{"formula": "Ba1 O9 Sn1 Sr2 Ti2", "sg": "P3m1", "case": "neutral V_Ti (site 2 of 2), 30-atom cell", "xc": "PBE", "total magnetic moment per cell [μB]": 3.999, "largest single-site spin moment (m_max) [μB]": 0.546}
{"formula": "Al3 As2 P1", "sg": "Cm", "case": "Cd_Al (site 2 of 6), 1 in 18", "xc": "PBE", "ΔE_sub [eV]": 1.70}
{"formula": "O6 Pb2 Sn1 Ti1", "sg": "I4/m", "case": "(100)-oriented surface, 11.4 Å film", "xc": "PBEsol", "conduction band minimum below the vacuum level [eV]": 4.01}
{"formula": "TiMo", "sg": "Cmmm", "case": "(010) surface, 9.3 Å film", "xc": "SevenNet-0 (machine-learned potential)", "surface energy [J m⁻²]": 2.32}
{"formula": "Ca4CTeI2", "sg": "C2/m", "case": "(010) surface, 6.2 Å film", "xc": "PBEsol", "conduction band minimum below the vacuum level [eV]": 2.25}
{"formula": "Cd2 Hg1 Te3", "sg": "I-4m2", "case": "(100)-oriented surface, 9.4 Å film", "xc": "r²SCAN+D4", "valence band maximum below the vacuum level [eV]": 5.44}
{"formula": "VS2 (vanadium disulfide)", "sg": "P-3m1", "case": "nanosheet, 2 layers", "xc": "PBE+D3(BJ)", "cleavage energy E_cl [J m⁻²]": 0.65}
{"formula": "Ga4 P1 Sb3", "sg": "Cm", "xc": "PBEsol", "mass per unit volume [g/cc]": 5.342, "mean nearest-neighbor separation [Å]": 2.501, "a-axis lattice constant [Å]": 13.92, "cell length b [Å]": 4.203, "c [Å]": 7.285, "lattice parameter β (conventional cell) [degrees]": 100.0}
{"formula": "S3 Se4 Ta2 Te1 W2", "sg": "P3m1", "xc": "rVV10", "mass per unit volume [g/cc]": 8.114, "mean nearest-neighbor separation [Å]": 2.566, "a-axis lattice constant [Å]": 3.396, "c [Å]": 26.01, "average distance from Se to its 3 nearest neighbors [Å]": 2.597, "average distance from Te to its 3 nearest neighbors [Å]": 2.820}
{"formula": "Ga4C", "sg": "R-3m", "case": "neutral C vacancy (4-fold site), 30-atom cell", "xc": "PBE", "density of states within about 0.4 eV of the Fermi energy [states/eV per atom]": 0.267}
{"formula": "Ca1 Ge1 Si1", "sg": "R3m", "xc": "PBEsol", "ΔE_f [eV atom⁻¹]": -0.45}
{"formula": "Ga1 In1 Se2", "case": "Pb_In in a sheet, 1 in 8", "xc": "r²SCAN+rVV10", "remark": "doubtful", "conduction band minimum below the vacuum level [eV]": 4.36}
{"formula": "chalcopyrite-type zinc tin antimonide", "case": "(110)-oriented surface, 4.5 Å film", "xc": "PBEsol", "valence band maximum below the vacuum level [eV]": 4.81}
{"formula": "B2 C4 Li1", "sg": "Amm2", "case": "neutral B_Li, 28-atom cell", "xc": "r²SCAN", "density of states within about 0.4 eV of the Fermi energy [states/eV per atom]": 0.101}
{"formula": "TiMoN2", "sg": "P-3m1", "case": "(10-10) surface, 9.8 Å film", "xc": "LDA", "density of states within about 0.2 eV of the Fermi energy [states/eV per atom]": 0.443}
{"formula": "Bi3 Sb1 Te6", "sg": "P1", "case": "neutral Sb_Te (site 3 of 6), 30-atom cell", "xc": "PBE+D3(BJ)", "theoretical energy of the lowest unoccupied state relative to the highest occupied state [eV]": 0.000}